At the r²SCAN level, tetragonal AlFe2La2 (P4/mbm) shows a shortest Fe–Fe bond length of 2.35 Å, a nearest-neighbour Fe–Al distance of 2.84 Å and a nearest-neighbour La–Fe distance of 2.98 Å.
According to r²SCAN, tetragonal Pd4Pt5Sc4 (I4/m) has a nearest-neighbour Sc–Pd distance of 2.71 Å and a nearest-neighbour Sc–Pt distance of 2.72 Å.
According to r²SCAN, orthorhombic Mn2ScSi2 (Pbcm) has a nearest-neighbour Mn–Si distance of 2.33 Å and a nearest-neighbour Sc–Si distance of 2.74 Å.
According to r²SCAN, LaPtP (P-6m2) has a nearest-neighbour Pt–P distance of 2.44 Å and a nearest-neighbour La–P distance of 3.19 Å.
At the r²SCAN level, tetragonal CuGa2Mn (P4/mmm) shows a nearest-neighbour Cu–Ga distance of 2.65 Å and a nearest-neighbour Mn–Ga distance of 2.65 Å.
According to r²SCAN, Ba5Mg2Zn (Pbam) has a nearest-neighbour Ba–Zn distance of 3.36 Å and a nearest-neighbour Ba–Mg distance of 3.74 Å.
At the r²SCAN level, trigonal Fr2O8P2Zr (P-3m1) shows a nearest-neighbour P–O distance of 1.51 Å, a nearest-neighbour Zr–O distance of 2.08 Å and a nearest-neighbour Fr–O distance of 3.12 Å.
According to r²SCAN, rhombohedral Cd2Li2PSb (R3m) has a nearest-neighbour Li–P distance of 2.61 Å, a nearest-neighbour Cd–P distance of 2.63 Å and a nearest-neighbour Li–Sb distance of 2.82 Å.
At the r²SCAN level, Hf5Ru4Au (P4/mmm) shows a nearest-neighbour Hf–Ru distance of 2.79 Å and a nearest-neighbour Hf–Au distance of 2.96 Å.
According to r²SCAN, tetragonal As3Ca2Rh4Sb (P-4m2) has a nearest-neighbour Rh–As distance of 2.40 Å, a nearest-neighbour Rh–Sb distance of 2.57 Å and a nearest-neighbour Ca–As distance of 3.21 Å.
At the r²SCAN level, TaV4B6 (Cmmm) shows a shortest B–B bond length of 1.78 Å, a nearest-neighbour V–B distance of 2.23 Å and a nearest-neighbour Ta–B distance of 2.35 Å.
At the r²SCAN level, tetragonal BCu2Mg2Pd4 (I4/mmm) shows a nearest-neighbour Cu–B distance of 2.03 Å, a nearest-neighbour Pd–B distance of 2.06 Å and a nearest-neighbour Mg–Pd distance of 2.78 Å.
According to r²SCAN, trigonal GaO6OsSr (P312) has a nearest-neighbour Os–O distance of 1.88 Å, a nearest-neighbour Ga–O distance of 1.97 Å and a nearest-neighbour Sr–O distance of 2.55 Å.
At the r²SCAN level, rhombohedral AsPu2Rh3 (R-3m) shows a nearest-neighbour Rh–As distance of 2.53 Å and a shortest Pu–Pu bond length of 2.80 Å.
At the r2SCAN+rVV10 level, rhombohedral Cl8HgSn3Tl2 (R3m) shows a nearest-neighbour Sn–Cl distance of 2.69 Å, a nearest-neighbour Tl–Cl distance of 2.93 Å and a nearest-neighbour Hg–Cl distance of 3.36 Å.
At the r²SCAN level, TiW (Amm2) shows a nearest-neighbour Ti–W distance of 2.69 Å and a shortest Ti–Ti bond length of 2.75 Å.